First-principles data

We ran r²SCAN on HSE06 geometries on a Rh-for-Si substitution in 4H-carborundum (4H polytype, charge 0, spin 1/2, on the hexagonal site of Si, about Cs symmetry, nucleus: Si with 4 C at 1.86 to 1.88 Å, 3.12 Å from the atom with the most spin) and found that its net spin on the atom (in its Voronoi cell) is 0.024 electrons.
We ran RPBE//rev-vdW-DF2 on the dissociation of adsorbed (CH$_{3}$)$_{3}$CNH$_{2}$ into adsorbed CH$_{3}$C(CH$_{2}$)(CH$_{3}$)NH$_{2}$ and H on PF$_{3}$-precovered Ru(0001) (2.9 PF$_{3}$ per nm²) (1.02 nm² cell) (remark: any barrier to entering the layer is left out) and found that its energy of the transition state relative to the gas-phase reactant is 0.79 eV.
When the Mg–W complex (Mg$_{\mathrm{Hf}}$–W$_{\mathrm{Hf}}$) in monoclinic hafnium(IV) oxide (P2$_{1}$/c, no. 14) (charge +1, spin 1/2, about C1 symmetry, nucleus: Mg with 7 O at 2.01 to 2.41 Å, part of the defect, 2.16 Å from the atom with the most spin) is calculated with PBEsol on HSE06 geometries (remark: this charge is never the stable one; the isotropic part lacks core polarization), the isotropic ²⁵Mg hyperfine coupling a is 2.13 MHz and the axial ²⁵Mg hyperfine coupling b (A∥ = a + 2b) is -0.17 MHz.
When an O atom (neighbours Zn at 1.97 Å (which has 4 O), Zn at 2.05 Å (4 O), Zn at 2.07 Å (5 O), In at 2.10 Å (6 O)) in a-InZnO (In:Zn = 1:2) (defect-free, quenched sample 5) is calculated with HSE06 ΔSCF on r²SCAN geometries (remark: not checked against measurements; a learned potential made the glass), the core-level O 1s binding-energy shift (relative to its element's mean in the defect-free film) is -0.30 eV.
We ran LAK on r²SCAN geometries on a Zn atom (bonded to 4 O; 3.68 Å from the defect) at interstitial H (charge -1; as a hydroxyl; nearest metals Ga at 2.6 Å, Ga at 2.7 Å, In at 2.9 Å, Ga at 3.0 Å and Ga at 3.4 Å) in amorphous InGaZnO$_{4}$ (remark: such values missed their lab check; a learned potential made the glass; metals trap two of the electrons, and in HSE06 such forms are almost never as stable as charge +1; includes a lasting rearrangement of the glass) and found that its quadrupole coupling C_Q of ⁶⁷Zn is -11.0 MHz.
We ran ωB97M-V//ωB97X-D3(BJ) on the gas-phase ion-pair formation e⁻ + SnMe3(NiPr2) → SnMe3⁻ + NiPr2⁺ (rearranged) + e⁻ (remark: not checked against measurements) and found that its thermochemical threshold energy at 0 K is 5.72 eV.
We ran RPBE on rescaled r²SCAN geometries on the W-N pair (W on Mo's site and interstitial N) in Mo (Im-3m) (108-site supercell, 1.94 Å apart, sharing 4 host neighbours, N beside 5 Mo) (remark: not checked against measurements) and found that its binding energy (positive if they attract) is -0.109 eV.
When Tc on Si's site in alpha-quartz SiO2 (P3221) (charge 0, spin 1/2, about C2 symmetry, nucleus: Si with 4 O at 1.61 to 1.62 Å, 3.16 Å from the atom with the most spin, mean of 2 alike) is calculated with r²SCAN on HSE06 geometries (remark: the ground state is unsure; the isotropic part lacks core polarization), the isotropic ²⁹Si hyperfine coupling a is -22.2 MHz and the axial ²⁹Si hyperfine coupling b (A∥ = a + 2b) is -1.79 MHz.
We ran ωB97M-V//r²SCAN+rVV10 on the etch reaction GaF3(s) + pyridine(g) → GaF3(py)(g) (py = pyridine) of GaF$_{3}$ (bulk) (R-3c) (remark: only r2SCAN+rVV10 has a lab check's verdict) and found that its overall reaction energy per atom removed is 0.96 eV.
We ran DFT-r2SCAN on an O atom (bonded to 3 In and 1 Zn; 2.69 Å from the defect) at an O vacancy holding two H (charge +2; as one H on metal and a hydroxyl; the missing O was bonded to 4 In; nearest metals In at 2.2 Å, In at 2.2 Å, In at 2.5 Å, Zn at 3.0 Å and In at 3.1 Å) in a-InGaZnO (In:Ga:Zn = 2:1:3) (remark: not checked against measurements; a learned potential made the glass; includes a lasting rearrangement of the glass; without the cell's charged background, about 0.2 eV higher per unit of positive charge; with the core hole its sign may differ) and found that its initial-state O 1s binding-energy shift (relative to its element's mean in the defect-free film) is 0.63 eV and its initial-state O 1s binding-energy shift (relative to the same atom without the defect) is 0.44 eV.
When the Ga–vacancy complex (Ga$_{\mathrm{Al}}$–V$_{\mathrm{N}}$) in 2H-aluminium nitride (charge -2, spin 1/2, about Cs symmetry, nucleus: Al with 4 N at 1.86 to 1.90 Å, 5.25 Å from the atom with the most spin, mean of 2 alike) is calculated with DFT-HSE06 (remark: the isotropic part lacks core polarization), the isotropic ²⁷Al hyperfine coupling a is 26.4 MHz and the axial ²⁷Al hyperfine coupling b (A∥ = a + 2b) is 1.61 MHz.
When an O atom (neighbours Ga at 1.83 Å (which has 4 O), Ga at 1.84 Å (4 O), Ga at 1.93 Å (4 O); 3.35 Å from the defect) at an O vacancy holding one H (charge +1; as H on metal; the missing O was bonded to 1 Ga and 2 Zn; nearest metals Zn at 1.7 Å, Zn at 2.0 Å, Ga at 2.9 Å, Ga at 3.0 Å and Ga at 3.4 Å) in a-GaZnO (Ga:Zn = 1:1) is calculated with LAK ΔSCF on r²SCAN geometries (remark: not checked against measurements; a learned potential made the glass; without the cell's charged background, about 0.2 eV higher per unit of positive charge), the core-level O 1s binding-energy shift (relative to its element's mean in the defect-free film) is 0.59 eV.